Calculated properties

* LiGaSe2 [I-42d], (110) surface, 6.2 Å film: HSE06@PBE ionization potential (IP) 6.53 eV
* Cd<sub>2</sub>HgS<sub>2</sub>Se [P3m1, #156], (11-20) slab, 6.3 Å thick film: PBE+D3(BJ) ionization potential (IP) 5.60 eV
* Rh2O3(II)-type Al<sub>2</sub>O<sub>3</sub>, (1 0 0) slab, 14.2 Å thick film: GGA-PBE ionization potential (IP) 6.10 eV
* zinc-blende GaP [F-43m, #216], (1 1 0) slab, 11.7 Å thick film: GGA-PBEsol ionization potential (IP) 5.35 eV [measured: ionisation energy 5.98 eV (single crystal, (110) face, 1x1 surface)]